Computed values

- amorphous Ga-Zn oxide (Ga:Zn = 1:2), O atom (neighbours Ga at 1.85 Å (which has 4 O), Zn at 1.97 Å (3 O), Zn at 2.06 Å (3 O), Zn at 2.09 Å (5 O); 2.75 Å from the defect) at an O vacancy (charge 0; the missing O was bonded to 1 Ga and 2 Zn; nearest metals Ga at 1.5 Å, Zn at 1.6 Å, Zn at 2.0 Å, Ga at 3.1 Å and Zn at 3.6 Å): r2SCAN with half a core hole (remark: such values missed their lab check; a learned potential made the glass) shift of the onset of the O K-edge absorption (relative to the same atom without the defect) -0.76 eV, shift of the centroid of the O K-edge absorption (relative to the same atom without the defect) -0.13 eV
- amorphous Ga-Zn oxide (Ga:Zn = 2:1), O atom (of a hydroxyl; neighbours Ga at 1.87 Å (which has 5 O), Ga at 1.98 Å (5 O); H at 0.980 Å; 0.98 Å from the defect) at interstitial H (charge +1; as a hydroxyl; nearest metals Ga at 2.4 Å, Zn at 2.5 Å, Ga at 2.6 Å, Ga at 3.0 Å and Ga at 3.1 Å): r2SCAN with half a core hole (remark: such values missed their lab check; a learned potential made the glass) shift of the onset of the O K-edge absorption (relative to the same atom without the defect) 1.85 eV, shift of the centroid of the O K-edge absorption (relative to the same atom without the defect) 1.32 eV